First-principles data

[PET-OMAD-S (machine-learned potential)] CaMg4Ag2 (space group P4_2/mnm) (remark: without LO-TO splitting): maximum zone-center phonon frequency (no LO-TO splitting) = 300 cm⁻¹
[r²SCAN] Ti2FeIr2PdAl2 (space group P-4m2): DOS within ~0.4 eV of E_F = 0.457 states/eV per atom, spin polarisation near the Fermi level = 21.50 %, maximum local spin moment = 1.650 μB
[PET-MAD-S 1.6 (machine-learned potential)] NbPdGa (space group I4mm), (110) surface plane, 10.2 Å thick film: surface energy = 1.90 J m⁻²
[rSCAN] BaAg2GeS4 (space group I222), (010) surface, 10.3 Å film (remark: doubtful: it includes the strain energy of another functional's geometry): surface energy = 0.33 J m⁻²
[MACE-MPA-0 (machine-learned potential)] Li4Ca3Si2N6 (space group C2/m), neutral interstitial nitrogen, pure-element reservoirs, 30-atom supercell: formation enthalpy = 1.73 eV
[PBEsol] Ba2Al (space group C2/m): E_f = -0.07 eV atom⁻¹
[PBEsol+D3] BaCu2Se2 (space group P-3m1), (11-20) surface, 6.3 Å film: VBM depth below vacuum = 3.37 eV
[r2SCAN+D4] Rb2Mg2BiAs (space group Imma) (remark: doubtful: it includes the strain energy of another functional's geometry): E_f = -0.69 eV atom⁻¹
[r²SCAN] Au2Ag2SnBi (space group I4mm), neutral bismuth vacancy, 30-site supercell: DOS within ~0.4 eV of E_F = 0.341 states/eV per atom
[r²SCAN] La2LuScO6 (space group P-6m2): atomic volume = 15.6 Å³/atom
[HSE06] AlB2-type yttrium diboride, bismuth dopant on an yttrium site, site fraction 1/8: DOS within ~0.4 eV of E_F = 0.245 states/eV per atom
[optB88-vdW] Li3NbO4 (space group I4/mmm), (100) surface, 8.2 Å film: VBM depth below vacuum = 6.53 eV
[r2SCAN+SOC] Zr2Sb (space group I4/mmm) (remark: doubtful: it includes the strain energy of another functional's geometry): E_f = -0.75 eV atom⁻¹
[HSE06] RhNiAl2, (110) film, about 12 Å thick, with Co for the outermost Al: calculated band-gap energy = 0.00 eV
[PBEsol] Hf4In2BN (space group P-3m1): DOS within ~0.4 eV of E_F = 0.394 states/eV per atom
[optB88-vdW] La2Pd3AuSb4 (space group C222), lead dopant on an antimony site (site 2 of 3), site fraction 1/12 (remark: doubtful: it includes the strain energy of another functional's geometry): substitutional energy = 0.47 eV
[r²SCAN] TaRhNiCu (space group I-4m2), (100) surface, 5.7 Å film: ⟨d_NN⟩ = 2.559 angstrom, distance between the top and bottom atomic planes of the slab = 3.869 angstrom, shortest interatomic distance = 2.508 angstrom
[HSE06] V6Mo (space group C2/m), (100) surface plane, 4.4 Å thick film (remark: doubtful: it includes the strain energy of another functional's geometry): surface energy = 2.84 J m⁻²
[r²SCAN] Ba2CuPoO6 (space group Fm-3m), neutral polonium vacancy, pure-element reservoirs, 40-atom supercell (remark: doubtful): formation enthalpy = 7.57 eV
[vdW-DF-C09] MgZr4Se8 (space group C2/m): DOS within ~0.4 eV of E_F = 0.415 states/eV per atom
[HSE06] LaPd2Au (space group Pmma), (001) surface, 20.5 Å film: calculated band-gap energy = 0.00 eV
[HISS] Mg2YPd4Al (space group R-3m), (11-20) surface, 4.5 Å film (remark: doubtful: it includes the strain energy of another functional's geometry): surface energy = 1.13 J m⁻²
[PBEsol] Cs2NH5 (space group Cm): Debye temperature derived from elastic moduli = 140.6 K
[PBEsol] Mg2Pb2Se3Te (space group P1), neutral Mg-on-Pb antisite (next to 5 Se and 1 Te), 32-atom cell, from the pure elements: formation enthalpy = -1.25 eV
[HISS] Sc2CoRuC4 (space group P-4m2): atomic volume = 10.6 Å³/atom
[PET-OMat-S (machine-learned potential)] Ti10Mn8FeRu (space group I4/mmm): K_0 = 159 GPa
[r²SCAN] RbK3Na2As2 (space group P3m1): conduction-band effective mass = 0.14 m0
[r²SCAN] Ni3Al (space group P63/mmc): net magnetic moment μ = 0.20 μ_B/atom; vs experimental value: Ni3Al (L12, Pm-3m): saturation moment per atom = 0.0575 μB
[PBEsol] KCNS, slab cut parallel to the (010) plane, thickness ~13 Å, O replacing the outermost S atoms: ⟨d_NN⟩ = 1.696 angstrom, vertical height h between the lowest and highest atoms = 11.66 angstrom, d_NN between a substituted site and the rest of the film = 1.219 angstrom
[HSE06] β-distrontium silicate (space group P2_1/c), lead dopant on a silicon site, site fraction 1/4: calculated maximum gap around the Fermi energy = 3.999 eV, calculated energy gap between occupied and unoccupied states = 3.999 eV
[r2SCAN+SOC] MgPd3In3 (space group R-3m), gallium dopant on an indium site, site fraction 1/12: DOS within ~0.4 eV of E_F = 0.381 states/eV per atom
[WC] Mg3Y4Bi (space group R-3m), (11-20) surface plane, 10.6 Å thick film (remark: doubtful: it includes the strain energy of another functional's geometry): surface energy = 1.02 J m⁻²